Relaxed structures from a DFT study of a free-standing (011) film of 8 cation layers cut from polar orthorhombic (Pca21) HfO2; polar axis c, 1×2 cell, with 3 × (F⁻ added on the positive face and O replaced by F on the negative face) per 74 Å² cell

They can include metastable forms, forms that only their symmetry keeps from distorting, and reference structures, such as a clean host or a free molecule. Many lattices were held, and may come from another functional. Learned potentials proposed many of the starting structures, and made any amorphous part.

A film (6 F, 32 Hf and 61 O atoms), relaxed in r2SCAN+rVV10:
99
Lattice="5.2247 0 0 0 14.2169 0 0 0 30.1" pbc="T T F"
F 0.365 6.898 6.977
F 4.859 12.391 7.93
O 4.105 1.573 8.557
O 3.967 8.794 8.558
F 1.959 13.143 8.625
O 1.365 1.742 8.682
Hf 0.158 7.322 8.833
Hf 0.175 0.075 8.893
O 1.241 9.118 8.903
Hf 4.973 10.516 8.923
O 0.825 5.207 9.138
Hf 0.051 3.316 9.215
O 3.465 4.128 9.169
O 3.204 10.889 9.789
Hf 2.788 1.657 10.217
O 3.863 6.854 10.186
O 3.931 13.962 10.298
Hf 2.764 8.782 10.378
O 0.601 11.505 10.406
Hf 2.454 5.292 10.459
O 1.344 7.218 10.589
O 1.22 0.163 10.663
Hf 2.411 12.497 10.7
O 4.522 2.512 10.939
O 1.64 3.28 10.893
O 4.652 9.117 11.246
O 3.939 5 11.988
O 2.024 9.758 12.026
Hf 5.034 6.963 12.175
O 3.849 12.255 12.174
O 1.304 5.367 12.328
Hf 4.98 14.147 12.281
Hf 0.187 10.651 12.366
O 3.171 0.92 12.46
Hf 0.175 3.561 12.491
O 1.321 12.613 12.508
O 3.147 7.391 12.783
O 0.641 1.524 13.142
O 0.504 8.187 13.619
O 3.92 3.278 13.907
Hf 2.817 5.246 13.907
O 3.967 10.459 13.89
Hf 2.426 8.83 14.005
Hf 2.774 12.291 14.031
Hf 2.444 1.724 14.183
O 1.385 3.643 14.225
O 1.279 10.787 14.22
O 4.74 5.856 14.266
O 4.539 13.472 14.267
O 1.96 13.963 14.903
O 2.114 6.707 15.073
O 3.89 8.68 15.591
Hf 0.214 7.099 15.67
Hf 5.068 10.493 15.736
O 3.859 1.559 15.769
Hf 5.032 3.429 15.785
O 1.32 9.009 15.942
O 3.22 4.392 16.03
O 3.268 11.609 16.028
Hf 0.165 14.215 15.952
O 1.236 1.873 16.072
O 0.636 12.201 16.574
O 0.606 5.052 16.677
O 3.963 6.85 17.263
Hf 2.805 8.752 17.389
O 3.956 13.981 17.525
Hf 2.774 1.659 17.62
Hf 2.413 5.277 17.571
O 1.377 7.194 17.673
Hf 2.391 12.372 17.654
O 4.603 9.806 17.776
O 1.349 0.059 17.854
O 4.536 2.794 17.87
O 1.947 10.373 18.348
O 1.95 3.352 18.468
Hf 5.066 6.966 18.984
O 3.848 12.123 19.222
O 3.833 5.266 19.319
Hf 5.03 14.039 19.341
O 3.343 8.088 19.37
Hf 0.146 10.51 19.545
O 3.312 0.984 19.628
Hf 0.095 3.476 19.606
O 1.115 5.453 19.633
O 1.192 12.412 19.579
O 0.689 8.466 20.076
O 0.65 1.489 20.161
Hf 2.731 12.032 20.928
O 3.81 3.362 21.033
Hf 2.617 5.065 20.959
Hf 2.49 8.709 21.005
O 3.906 10.265 21.035
Hf 2.404 1.815 21.265
O 1.454 10.532 21.321
F 4.478 13.264 21.299
O 1.334 3.593 21.393
F 2.038 13.802 21.706
O 2.718 6.873 21.82
F 2.804 1.615 23.123
